DFT results

Er3RhZn2 (P-3m1) / r2SCAN with the coupling to phonons / Sommerfeld constant from r2SCAN with any spin-orbit coupling correction included: 10.74 mJ/(mol K²)
CuHg2GaS4 (I-4) / HSE / HSE06 lattice thermal conductivity in the a direction at room temperature from the phonon BTE: 1.49 W m⁻¹ K⁻¹ / HSE06 phonon thermal conductivity in the b direction at room temperature from Boltzmann transport theory: 1.49 W m⁻¹ K⁻¹ / HSE06 κ_ph(300 K) along the crystallographic c axis from the Peierls–Boltzmann equation: 1.32 W m⁻¹ K⁻¹ / phonon mean free path at 50% cumulative lattice thermal conductivity at room temperature (BTE, HSE06): 88.9 nm / mean phonon thermal conductivity κ_ph at room temperature for isotopically pure material (Boltzmann transport, HSE06): 1.44 W m⁻¹ K⁻¹ / relative contribution of four-phonon processes to the scattering of heat-carrying modes at room temperature, from the Boltzmann transport equation with HSE06: 29.0 %